{"compound": "wurtzite gallium nitride", "system": "nearest-neighbor Be_Ga–Si_Ga pair, charge 0, Cs symmetry, local vibrational mode: the 4th highest of 9, in a phonon gap", "method": "r2SCAN", "remark": "its lab check passed, but had no case like this", "change in harmonic wavenumber when the defect's silicon-28 atom is replaced by silicon-30 [1/cm]": -0.9}